Simulation summary

formula  case  method  remark  result
p(2×2) asymmetric-dimer reconstruction of clean Si(100)  surface Si atom (bonded to 3 Si, and to Si of the adsorbate; 0.3 Å below the adsorbate-free surface's top heavy atom) beside reacted SiH3Cl (split into SiH3 (on Si) and Cl (on Si)), at a coverage of 0.85/nm²  HSE06 ΔSCF on r2SCAN+rVV10 geometries  its lab check passed, but had no case like this; other products may be lower  Si 2p3/2 binding energy (referenced to the vacuum level of the adsorbate-free surface, calibrated to one measured line) 104.44 eV; Si 2p3/2 chemical shift referenced to the substrate's own Si 2p3/2 line 0.15 eV
hydroxylated α-quartz SiO2(0001) (9.7 geminal OH/nm²)  surface Si atom (bonded to 3 O, and to O of the adsorbate; 1.0 Å below the adsorbate-free surface's top heavy atom) beside reacted HCHO (turned into CH3O2 (with OH from the slab, on Si)), at a coverage of 0.70/nm²  r2SCAN ΔSCF on r2SCAN+rVV10 geometries  its lab check passed, but had no case like this; other products may be lower  Si 2p3/2 binding energy (referenced to the vacuum level of the adsorbate-free surface, calibrated to one measured line) 108.64 eV; Si 2p3/2 chemical shift referenced to the substrate's own Si 2p3/2 line -0.05 eV; Si 2p3/2 CLS in the initial-state approximation, relative to the substrate peak -0.15 eV; final-state (screening) contribution to the Si 2p3/2 binding energy shift from the substrate line 0.10 eV